Calculations on Ga on Si's site near the interface of pseudomorphic Si0.75Ge0.25 on Si(001) (2.0 Å into the Si from interface 1, at a site bonded to 4 Si) with TASK (remark: one site in one model; shallow levels aren't counted) yield a q (E_VBM ≤ EF ≤ E_CBM, Si0.75Ge0.25) of -1 e.
Calculations on an O-vacancy center near the dielectric/semiconductor interface of HfO2/SiO2/s-Si0.75Ge0.25(001) (strained to Si) (depth 1.3 Å into a-SiO2 above interface 1, the upper Si0.75Ge0.25(001) face, bonded to 2 Si) with TASK (remark: one site in one model; shallow levels aren't counted) yield a q (E_VBM ≤ EF ≤ E_CBM, Si0.75Ge0.25) of 0.00 e.
Calculations on an N dangling bond (backed by two Si) with added F near the interface of nitrided SiO2 on Si0.75Ge0.25(110) strained to Si (in the Si0.75Ge0.25, 0.2 Å away from interface 2) with r²SCAN (remark: one site in one model; shallow levels aren't counted; a lower structure may be missing) yield a q (E_VBM ≤ EF ≤ E_CBM, Si0.75Ge0.25) of 0.00 e.